O-vacancy center near the interface of a nitrided SiO2 gate dielectric on polar-oriented 4H-SiC, 2.3 Å into the amorphous SiO2 from interface 1, the Si face, (0001), of 4H-SiC against nitrided SiO2, total charge 0, reaction: among the atoms of Si-Si + HF, a step that breaks Si-Si and F-H and forms Si-H, Si-H and Si-F / r2SCAN meta-GGA (remark: one path at one site in one model; a more direct path may be much lower; only H's modes are counted, with one too many at the saddle; not checked against measurements) / ΔZPE of the forward barrier for H -0.063 eV / ZPE correction to the forward barrier (D) -0.045 eV / ΔZPE of the reverse barrier with hydrogen -0.039 eV / ZPE(transition state) − ZPE(final state) for deuterium -0.027 eV / ΔZPE of reaction for H -0.024 eV / ΔE_ZPE (reaction, D) -0.017 eV
SiO2 on Si0.75Ge0.25(110) strained to the silicon lattice, Si dangling bond (backed by three Si, a centre of the Pb family) near the interface, 0.9 Å into the Si0.75Ge0.25 from interface 1, total charge 0, reaction: Si• + H2S → Si-SH + H / r2SCAN meta-GGA (remark: one path at one site in one model; the bonds that change differ from those named; the released atom ends up bonded, not free; the products have a lower arrangement; only H's modes are counted, with one too many at the saddle; not checked against measurements) / ΔZPE of the forward barrier for H -0.104 eV / ZPE correction to the forward barrier (D) -0.074 eV / ΔZPE of the reverse barrier with hydrogen -0.088 eV / ZPE(transition state) − ZPE(final state) for deuterium -0.063 eV / ΔZPE of reaction for H -0.016 eV / ΔE_ZPE (reaction, D) -0.011 eV